According to r2SCAN meta-GGA, Al4 Ir2 La1 Pd1 in R-3m has a total DOS at the Fermi energy calculated with SOC of 0.35 per eV per atom.

According to r2SCAN meta-GGA, La2ZnIrO6 in R-3 has a principal component of the electric field gradient at the lanthanum site of 11.0 ×10²¹ V/m², a La-site field-gradient asymmetry parameter of 0.34, a La NQCC (absolute value) of 54.9 MHz, a position of the highest-frequency peak in the lanthanum NQR spectrum of 11.6 MHz, a principal component of the electric field gradient at the zinc site of 1.88 ×10²¹ V/m² and a Zn-site field-gradient asymmetry parameter of 0.25.